* Zn₄MgSSe₄ (R3m): r²SCAN (remark: without LO-TO splitting) highest optical phonon frequency at Γ 340 1/cm
* Zn₂Y₂AsSbO₂ (P4mm): r²SCAN (remark: without LO-TO splitting) highest optical phonon frequency at Γ 485 1/cm